Calculated properties

Calculations on the H_O defect in rock salt magnesium oxide with HSE06 hybrid DFT yield a nearest-neighbour distance d_NN of H (neighbour: Mg), charge +1 of 2.20 Å and an off-center distance of the H dopant, charge state +1 of 0.00 Å.